{"compound": "MgSc2Sn2(100) slab", "space_group": "#127", "system": "thickness t = 7.4 Å", "method": "r2SCAN+rVV10", "theoretical band gap [eV]": 0.00}
{"compound": "Cu2ZnSnSe4", "space_group": "I-42m", "system": "Sc substituting for Cu, 1 in 10", "method": "HSE12", "theoretical gap between filled and empty levels [eV]": 0.000}
{"compound": "TiTaW2", "space_group": "#164", "system": "neutral antisite Ti on the W sublattice (next to 4 Ta, 3 Ti and 1 W), 36-atom host supercell", "method": "r2SCAN", "density of states within about 0.4 eV of the Fermi level [states/eV per atom]": 1.012}
{"compound": "NbMo3SSe7", "space_group": "#156", "system": "neutral Cu at an interstitial site, supercell size: 36 atoms, reference: pure elements", "method": "N12", "remark": "doubtful: it includes the strain energy of another functional's geometry", "formation energy [eV]": 0.35}
{"compound": "Ti2PtAgAl2", "space_group": "P-6m2", "system": "(11-20) surface, 4.4 Å film", "method": "PBEsol", "work function [eV]": 4.68}
{"compound": "Pt5S4Se6", "space_group": "P-3m1", "system": "neutral Se vacancy (site 3 of 3), 60-atom cell, from the pure elements", "method": "r2SCAN+D3(BJ)-ATM+SOC", "remark": "doubtful: it includes the strain energy of another functional's geometry", "formation energy [eV]": 1.98}
{"compound": "Nb4W5Mo", "space_group": "P4/mmm", "system": "Ta substituting for Nb (site 1 of 2), 12.5% Ta", "method": "PBEsol", "density of states within about 0.4 eV of the Fermi level [states/eV per atom]": 0.561}
{"compound": "Fe8N", "system": "(101)-oriented film, around 8 Å in thickness", "method": "PBEsol+DMFT", "largest lasting moment of a d shell in the paramagnet [μB]": 2.647, "largest instantaneous moment of a d shell [μB]": 2.831}
{"compound": "Mg2Rh", "space_group": "#139", "method": "PBEsol", "volume [Å³ per atom]": 16.8}
{"compound": "Zr2PtS6", "space_group": "#164", "system": "vanadium at the Pt position, sublattice concentration 1/4", "method": "HSE06+D3(BJ)", "theoretical gap between filled and empty levels [eV]": 0.000, "net spin moment of the cell [μB]": 1, "largest spin moment on one atom [μB]": 1.465}
{"compound": "Ni2AlSi3", "space_group": "#20", "method": "SevenNet-l3i5 (machine-learned potential)", "formation energy [eV per atom]": -0.43}
{"compound": "Ra2Sn(111) slab", "space_group": "#225", "system": "thickness t = 19.6 Å", "method": "HSE06", "electron affinity [eV]": 1.96}
{"compound": "BaB2GeO6", "space_group": "R-3", "system": "P substituting for O, 1 in 24", "method": "HSE06", "theoretical widest gap near the Fermi level [eV]": 2.629, "theoretical gap between filled and empty levels [eV]": 2.629, "net spin moment of the cell [μB]": 1, "largest spin moment on one atom [μB]": 0.305}
{"compound": "ordered K2.5Li0.5Sb(11-20) slab", "space_group": "#166", "system": "thickness t = 11.9 Å", "method": "HSE06", "theoretical band gap [eV]": 0.76}
{"compound": "Pt2AuGa2", "space_group": "P4/mbm", "system": "(100) surface, 14.8 Å film", "method": "PBEsol", "surface energy [J/m²]": 1.49}
{"compound": "MnSb2S4", "space_group": "P-1", "system": "Br substituting for S (site 2 of 4), 1 in 16", "method": "r2SCAN", "remark": "not the ground state; doubtful: it includes the strain energy of another functional's geometry", "substitution energy [eV]": 0.65}